[r2SCAN] Se1 Zr2(11-20) in P6_3/mmc, 6.9 Å thick film: density of states within about 0.2 eV of the Fermi energy = 0.857 states/eV per atom
[HSE03] Co2 Cu1 Sn4 in R-3m: density of states within about 0.2 eV of the Fermi energy = 0.408 states/eV per atom